Simulation summary

[SevenNet-0+D3(BJ) (machine-learned potential)] TiSnSrBaO₆ (F4̄3m) (remark: doubtful: the cell and its end members may not have kept one structure): energy of mixing from Ba2SnTiO6 and Sr2SnTiO6 in the Fm-3m structure = 6.258 meV/atom